Simulation summary

CaPdO2 (space group P4/mmm) was studied in r2SCAN+rVV10, where its bulk modulus equals 138 GPa.
Within r2SCAN meta-GGA, orthorhombic ordered Ta1.5Nb0.5Ni (space group Fmm2, #42) is found to have a bulk modulus of 225 GPa.
Within r2SCAN meta-GGA, CuO (space group P42/mmc) is found to have a bulk modulus of 167 GPa.
hexagonal RbY21Ni14Si14Cl14 (space group P-6, #174) was studied in r2SCAN+rVV10, where its bulk modulus equals 26 GPa.
Within r2SCAN meta-GGA, cubic Ti3VC3N (space group I4132, #214) is found to have a bulk modulus of 287 GPa.
orthorhombic Rb2GaO2F (space group Pna21, #33) was studied in r2SCAN meta-GGA, where its bulk modulus equals 35 GPa.
tetragonal Tl3ScIn2Se6 (space group I4/mcm, #140) was studied in r2SCAN+rVV10, where its bulk modulus equals 32 GPa.
orthorhombic CoNiSi (space group Pnma, #62) was studied in r2SCAN meta-GGA, where its bulk modulus equals 210 GPa.
Within r2SCAN meta-GGA, trigonal Hf2N (space group P-3m1, #164) is found to have a bulk modulus of 189 GPa.
cubic GaAl4Se8 (space group F-43m, #216) was studied in r2SCAN+rVV10, where its bulk modulus equals 60 GPa.
Within r2SCAN+rVV10, trigonal Li2Ge(OH)6 (space group P-3, #147) is found to have a bulk modulus of 48 GPa.
monoclinic Cs8(NO2)(N3)7 (space group Pc, #7) was studied in r2SCAN meta-GGA, where its bulk modulus equals 18 GPa.